First-principles data

Formula  Space group  Case  Method  Remark  Result
AlSb  F-43m  Hf substituting for Al, 1 in 27  r2SCAN  -  total magnetic moment per cell 1 μB; largest atomic spin magnetic moment 0.463 μB
V2MoO6  #136  (0 0 1) surface plane, 8.2 Å slab  HISS  doubtful: it includes the strain energy of another functional's geometry  specific surface energy 1.23 J/m²